crystal, symmetry, case, method, remark, result
CdY2GaO, P4/mmm, -, MACE-MPA-0 (machine-learned potential), -, C44 27.38 GPa; Poisson's ratio (Voigt–Reuss–Hill average) 0.294; longitudinal sound velocity vl (polycrystalline) 4.459 km/s; S-wave velocity of the polycrystalline material 2.410 km/s; Debye temperature ΘD from the average sound velocity 293.6 K
tetragonal SnNiRhCeSb, P4/nmm, -, DFT-PBEsol, -, spin polarization near EF 60.48 %; maximum local spin moment 0.397 μ_B
hexagonal Hf2CTe, P63/mmc, -, DFT-PBEsol, -, bulk modulus 158 GPa
tetragonal NiCo3Ru3, I4mm, -1.5% (001) biaxial strain, DFT-PBEsol, -, total magnetic moment per atom 0.48 Bohr magnetons per atom
trigonal TiZr2S2Se4, P3m1, "under biaxial strain of +2% in the (0001) plane, other dimensions fixed", r2SCAN+D3(BJ), -, strain energy per atom 8.468 meV atom⁻¹; mean in-plane stress (negative in compression) 2.825 GPa
monoclinic Ni7Mn3, C2/m, -, DFT-HSE06, not the ground state, total magnetic moment per atom 1.66 Bohr magnetons per atom
cubic SiH4, I-43m, -1.6% (111) biaxial strain, rVV10, -, strain energy per atom 0.334 meV atom⁻¹; mean in-plane stress (negative in compression) -0.275 GPa
cubic SnPr3, Pm-3m, -, DFT-HSE06, -, mean density of states in a window of roughly ±0.2 eV centred on EF 0.685 states/eV per atom; spin polarization near EF 12.23 %; maximum local spin moment 2.488 μ_B
Co2Sn3Pb, Fmm2, on the lattice of Rh2Sn3Pb, DFT-PBEsol, -, Debye temperature ΘD from the average sound velocity 239.8 K
CaSiS3, Pm-3m, -, DFT-HSE06, -, bulk modulus 81 GPa
tetragonal BiNi3, I4/mmm, -, DFT-r2SCAN, -, mean density of states in a window of roughly ±0.2 eV centred on EF 0.834 states/eV per atom; avg. Fermi velocity vF 3.551 10⁵ m/s; GH 35.75 GPa; VRH Young's modulus 99.69 GPa; C11 207.8 GPa; C12 128.0 GPa
VC, P-6m2, -, SCAN, -, total magnetic moment per atom 0.41 Bohr magnetons per atom